When ScSbS4 [P-1] is calculated with r²SCAN+rVV10, the first-stage gravimetric sulfur release capacity is 10.9 %.

When FeSbS [P2_1/c] is calculated with r2SCAN, the first-stage gravimetric sulfur release capacity is 15.3 %.

We ran r2SCAN on InSiS3 [P-31m] and found that its first-stage gravimetric sulfur release capacity is 26.8 %.